Calculated properties

r²SCAN+rVV10 gives the etch step (*O)2SiF2 + HF(g) + H2O(g) → (*O)SiF3 + *OH + H2O(g) (HF breaking the Si-O back bond, with H2O as the proton's relay; once the site has reacted with 2 HF) on bare α-quartz SiO2(0001), closed by siloxane bridges (1.44 nm² cell) a final-state length of the newly formed Si–F bond of 1.56 Å and a final-state length of the newly formed O–H bond of 0.97 Å.